Task: estimate the rev-vdW-DF2 result for a S-for-N substitution (next to 6 Hf) in Hf2N4TiZr (P3m1) (1/16 substitution) (remark: doubtful: it includes the strain energy of another functional's geometry).
Answer: substitution energy 2.9 eV

Task: estimate the SevenNet-l3i5 (machine-learned potential) result for La2OS2 (Cmc21).
Answer: K_0 71 GPa

Q: What does MS-PBEl give for a Fe-for-Cu substitution in CuHf4Pd (Cmmm) (1/6 substitution)?
A: The density of states N(E) averaged over approximately E_F ± 0.4 eV is 0.669 states/eV per atom.

Task: estimate the DFT (r2SCAN) result for FeSb3Se3TeY8 (C2/m).
Answer: density of states N(E) averaged over approximately E_F ± 0.4 eV 0.497 states/eV per atom and ΔH_mix relative to Y8FeSb3Te4 (R-3m) and Y8FeSb3Se4 (R-3m) 22.35 meV/atom

Task: estimate the DFT (r2SCAN) result for Al3CaCu2 (P6/mmm) (remark: doubtful).
Answer: density of states N(E) averaged over approximately E_F ± 0.4 eV 0.286 states/eV per atom

Q: What does MACE-MPA-0+D3(BJ) (machine-learned potential) give for Sc2InGaO6 (R-3)?
A: The second-order elastic constant C44 is 53.99 GPa, the frequency of the highest optical mode at Γ in the computed cell is 617.7 cm-1, the ΔH_mix relative to ScInO3 (R-3) and ScGaO3 (R-3) is 9.461 meV/atom, the Voigt-Reuss-Hill Poisson ratio ν_VRH is 0.293, the polycrystalline longitudinal sound velocity is 6.728 km s⁻¹ and the shear sound speed (polycrystalline) is 3.640 km s⁻¹.

Q: What does DFT-PBEsol give for neutral Si on the Fe site (14-fold site) in Al2Fe5Si (Fmmm) (calculated in a cell of 32 atoms)?
A: The largest atomic spin magnetic moment is 2.207 μB.

Q: What does DFT (r2SCAN) give for Al2As2GaInSb2 (Cm)?
A: The polycrystalline longitudinal sound velocity is 4.656 km s⁻¹, the shear sound speed (polycrystalline) is 2.647 km s⁻¹ and the Debye temperature derived from elastic moduli is 291.0 K.

Q: What does HSE06+D3 give for HfS8TiZr2 (Pm)?
A: The cell parameter a is 8.590 Å, the lattice constant b is 3.588 Å, the c is 8.636 Å, the calculated density is 4.154 g/cm3, the average nearest-neighbor distance ⟨d_NN⟩ is 2.490 Å and the lattice parameter β (conventional cell) is 92.21 degrees.

Q: What does DFT (LDA) give for a neutral Y monovacancy in Ge2PdY3Zn3 (P31m) (54 atoms per supercell, pure elements as reference) (remark: doubtful: it includes the strain energy of another functional's geometry)?
A: The formation energy is 4.3 eV.

Task: estimate the DFT (r2SCAN) result for Ni3RhSi2 (Pmc21).
Answer: volume 11 A^3/atom

Q: What does r2SCAN+SOC give for an Ag-for-Pt substitution (next to 3 Ca, 4 Pt, 3 Sn and 1 Y) in CaPt4Sn2Y (P-6m2) (1/16 substitution)?
A: The substitution energy is 0.9 eV.

Task: estimate the hybrid DFT (HSE06) result for Cd4STe3 (Pmn21).
Answer: cell parameter a 9.032 Å, lattice constant b 7.817 Å and c 7.389 Å

Q: What does r2SCAN+SOC give for Ag3Au2 (C2/m) (remark: doubtful: it includes the strain energy of another functional's geometry)?
A: The enthalpy of formation is -0.1 eV/atom.

Task: estimate the vdW-DF-cx result for a (010) film of ScBiS2 (about 7 Å thick ({11-20} on the underlying hexagonal axes)) (remark: doubtful).
Answer: E_vac − E_F 3.9 eV

Q: What does DFT (r2SCAN) give for the tungsten mononitride(1 1 0) surface (Pm-3m) (9.6-Å-thick slab)?
A: The E_surf is 3.6 J/m2.